Computed values

* bare Rh(111) surface, Cl atom (in Cl3Si; bonded to Si, and to Rh of the surface; one of 2 alike) of the adsorbed product of the step SiCl4 → SiCl3* + Cl*, coverage 1.01 per nm²: r2SCAN ΔSCF on r2SCAN+rVV10 geometries (remark: not checked against measurements; the product may have lower forms) Cl 2p3/2 binding energy shift relative to Cl bonded to Si in gas-phase SiCl4 (work function of the adsorbate-free surface added) -2.51 eV, Cl 2p3/2 BE shift, initial-state part (adsorbate-free surface WF added, reference: Cl bonded to Si in gas-phase SiCl4) 0.42 eV, electronic relaxation part of the work-function-corrected chlorine 2p3/2 XPS shift vs. Cl attached to Si in SiCl4 vapour (Φ of the adsorbate-free surface added) -2.93 eV
* Y2O3(111) (bixbyite, clean surface), Cl atom (bonded to Mo, and to Y of the surface; Cl-Mo 2.42 Å, Cl-surface Y 3.08 Å) of intact adsorbed MoO2Cl2, coverage 0.52 per nm²: PBEsol ΔSCF on r2SCAN+rVV10 geometries (remark: not checked against measurements; partly dissociated, with a bond stretched by over 18%; at best metastable, as a reacted form is lower) ΔBE(Cl 2p3/2) vs. Cl bonded to Mo in MoO2Cl2(g) -2.38 eV
* ZrO2(-111) (monoclinic, hydroxylated, bridging OH at 4.5 nm⁻²), Cl atom (in Cl4Ta; bonded to Ta, and to Zr of the surface; accepting an H bond from O; Cl-Ta 2.47 Å, Cl-surface Zr 2.68 Å) of the adsorbed product of the step O-H* + TaCl5 → O-TaCl4* + HCl, coverage 0.75 per nm²: r2SCAN ΔSCF on r2SCAN+rVV10 geometries (remark: not checked against measurements; the product may have lower forms) EB(Cl 2p3/2) minus mean EB of the 5 Cl bonded to Ta in gaseous TaCl5 -2.29 eV, ΔEIS(Cl 2p3/2) relative to Cl bonded to Ta in gaseous TaCl5, averaged over 5 such Cl atoms -1.24 eV, ΔBE_final(Cl 2p3/2) vs. Cl bonded to Ta in gas-phase TaCl5, averaged over 5 atoms of this kind -1.05 eV
* bare Cu(111), Cl atom (bonded to 3 Cu of the surface) of the adsorbed product of the step AlCl3 → AlCl2* + Cl*, coverage 1.14 per nm²: PBEsol ΔSCF on r2SCAN+rVV10 geometries (remark: not checked against measurements; the product may have lower forms) Cl 2p3/2 binding energy shift relative to Cl bonded to Al in gas-phase AlCl3 (work function of the adsorbate-free surface added) -3.14 eV
* Si(100)-(2×1), with one OH and one H on each dimer, and every OH on the same side of the row, Cl atom (bonded to Si; one of 2 alike) of intact adsorbed SiCl2, coverage 0.85 per nm²: HSE06 ΔSCF on r2SCAN+rVV10 geometries (remark: not checked against measurements; the surface is metastable, as it has a lower form; at best metastable, as a reacted form is lower) ΔBE(Cl 2p3/2) vs. Cl bonded to Si in SiCl2(g) -2.87 eV
* amorphous Ta2O5 surface with OH at an areal density of 4.7 nm⁻², Cl atom (in AlCl2; bonded to Al; accepting an H bond from O) of the adsorbed product of the step O-H* + AlCl3 → O-AlCl2* + HCl, coverage 0.79 per nm²: r2SCAN ΔSCF on r2SCAN+rVV10 geometries (remark: not checked against measurements; one small patch, and a learned potential made the glass; the surface is metastable, as it has a lower form; the product may have lower forms) ΔBE(Cl 2p3/2) vs. Cl bonded to Al in AlCl3(g) -3.29 eV, ΔBE_initial(Cl 2p3/2) vs. Cl bonded to Al in AlCl3(g) -2.06 eV, final-state effect on the Cl 2p3/2 core-electron binding energy shift from Cl bonded to Al in gaseous AlCl3 -1.23 eV
* bare monoclinic HfO2(-111), Cl atom (bonded to 2 Hf of the surface) of the adsorbed product of the step ZrCl4 → ZrCl3* + Cl*, coverage 0.76 per nm²: PBEsol ΔSCF on r2SCAN+rVV10 geometries (remark: not checked against measurements; the product may have lower forms) ΔBE(Cl 2p3/2) vs. Cl bonded to Zr in ZrCl4(g) -2.54 eV
* α-quartz SiO2(10-10) with 7.6 vicinal silanols per nm², Cl atom (bonded to Al; accepting an H bond from O; one of 2 alike) of intact adsorbed AlCl3, coverage 0.76 per nm²: r2SCAN ΔSCF on r2SCAN+rVV10 geometries (remark: not checked against measurements) ΔBE(Cl 2p3/2) vs. Cl bonded to Al in AlCl3(g) -1.38 eV, ΔBE_initial(Cl 2p3/2) vs. Cl bonded to Al in AlCl3(g) -0.62 eV, final-state effect on the Cl 2p3/2 core-electron binding energy shift from Cl bonded to Al in gaseous AlCl3 -0.76 eV
* hydroxylated β-Ga2O3(010), with 5.8 terminal OH and 5.8 bridging OH per nm², Cl atom (in AlCl2; bonded to Al, and to Ga of the surface; accepting an H bond from O) of the adsorbed product of the step O-H* + AlCl3 → O-AlCl2* + HCl, coverage 0.73 per nm²: HSE06 ΔSCF on r2SCAN+rVV10 geometries (remark: not checked against measurements; the product may have lower forms) ΔBE(Cl 2p3/2) vs. Cl bonded to Al in AlCl3(g) -2.42 eV
* TiN(111) with a mixed O/OH termination (O:OH = 2:1) filling all sites of the next N layer, Cl atom (bonded to Ta, and to Ti of the surface) of intact adsorbed TaCl5, coverage 1.08 per nm²: RPBE ΔSCF on r2SCAN+rVV10 geometries (remark: not checked against measurements; an idealized termination; a bond of the surface opens) ΔEB(Cl 2p3/2) + Φ(adsorbate-free surface), relative to the average over 5 Cl bonded to Ta in gaseous TaCl5 -2.99 eV
* clean (0001) surface of hexagonal La2O3, Cl atom (bonded to 2 La of the surface; accepting an H bond from O) of reacted HCl (split into Cl (on La) and H (on O)), coverage 0.83 per nm²: HSE06 ΔSCF on r2SCAN+rVV10 geometries (remark: not checked against measurements; other products may be lower; a little less sure, as it converged slowly) ΔBE(Cl 2p3/2) vs. Cl bonded to H in HCl(g) -4.87 eV